First-principles data

According to r2SCAN+rVV10, rhombohedral KTa₃S₆ (R3̄, no. 148) has a minimum plasma energy over polarizations of 0.92 eV, a solar-weighted absorptance of a planar surface of 57 %, a plasmonic quality factor −ε_1/ε_2 at 633 nm of 0.43 and a spectral reflectance at 633 nm of 48 %.